compound & space group & system & method & remark & result \\
\hline
Rb2CsNbO4 & No. 39 & - & MACE-MPA-0 (machine-learned potential) & - & maximum zone-centre vibrational frequency of the computational cell 750.7 cm⁻¹; energy difference ΔE with respect to the I-42m ordered configuration 12.68 meV per atom \\
Ge2SnSSe2 & No. 5 & C2 atomic arrangement with 56% mixed pairs & PET-OMAD-S (machine-learned potential) & - & maximum zone-centre vibrational frequency of the computational cell 213.0 cm⁻¹; energy difference ΔE with respect to the Imm2 ordered configuration -2.974 meV per atom \\
ordered Al0.5Ga0.5B2 & No. 70 & - & SevenNet-l3i5 (machine-learned potential) & - & maximum zone-centre vibrational frequency of the computational cell 892.1 cm⁻¹; energy difference ΔE with respect to the Immm ordered configuration -2.735 meV per atom \\
Lu2NiO4 & Fmmm & - & HISS & - & maximum zone-centre vibrational frequency of the computational cell 894.2 cm⁻¹; maximum atom-resolved spin moment 1.658 μB \\
CmS2 & No. 11 & uniaxially strained by +0.8% along [001] & PBEsol & - & maximum zone-centre vibrational frequency of the computational cell 304.9 cm⁻¹; maximum atom-resolved spin moment 6.544 μB; E(ε) − E(0) 0.491 meV per atom; uniaxial tensile stress (negative in compression) 1.082 GPa \\
PdAuAl2 & No. 225 & - & EAM (force field) & - & maximum zone-centre vibrational frequency of the computational cell 217.6 cm⁻¹; total-energy difference E − E_P-3m1 -246.2 meV per atom \\
PbCd2ZnSe4 & Cm & - & PET-OMat-S (machine-learned potential) & - & maximum zone-centre vibrational frequency of the computational cell 186.2 cm⁻¹; total energy with respect to the Pm configuration with 62% unlike-atom pairs -12.92 meV per atom \\
BaMnOsO6 & No. 163 & - & PET-OMat-S (machine-learned potential) & - & maximum zone-centre vibrational frequency of the computational cell 670.3 cm⁻¹; energy difference ΔE with respect to the P312 ordered configuration -0.018 meV per atom \\
UPd2Ga2 & No. 139 & - & r2SCAN & doubtful & maximum zone-centre vibrational frequency of the computational cell 219.9 cm⁻¹ \\
UGa3 & P4/mmm & - & MACE-MPA-0 (machine-learned potential) & not the ground state & maximum zone-centre vibrational frequency of the computational cell 172.4 cm⁻¹ \\
Rb2I3BrF2 & Amm2 & Amm2 order with 0% unlike pairs & PBEsol & - & maximum zone-centre vibrational frequency of the computational cell 301.7 cm⁻¹; energy difference ΔE with respect to the I4mm ordered configuration 20.66 meV per atom \\
Na2MnSnTe4 & No. 81 & - & PET-OMat-S+D3(BJ) (machine-learned potential) & doubtful: it relaxed to a cell whose proportions differ from the given one's by over 8% & maximum zone-centre vibrational frequency of the computational cell 230.0 cm⁻¹ \\